{"formula": "MgVO₃", "sg": "Pnma, orthorhombic", "xc": "r2SCAN+U", "rigidity modulus [GPa]": 115, "elastic modulus [GPa]": 290, "ν": 0.26, "theoretical density [g/cm^3]": 4.30, "bulk modulus [GPa]": 195, "universal anisotropy": 0.20}
{"formula": "Zr₄Fe₂Ga₅", "sg": "P2/m, monoclinic", "xc": "r²SCAN", "density of states at the Fermi level [per eV per atom]": 0.47}
{"formula": "SrCa₂Te₃", "sg": "P3̄m1, trigonal", "xc": "r2SCAN with spin–orbit coupling", "VB spin splitting [meV]": 0.00, "spin-splitting coefficient αVB [eV Å]": 0.00, "conduction-band spin splitting [meV]": 0.00, "conduction-band spin-splitting coefficient α [eV Å]": 0.00}
{"formula": "Sr₂CaRh₄Sn₃", "sg": "P4̄m2, tetragonal", "case": "119Sn Mössbauer spectroscopy", "xc": "r²SCAN", "mean isomer shift δ with respect to CaSnO₃ or SnO₂ [mm/s]": 1.73}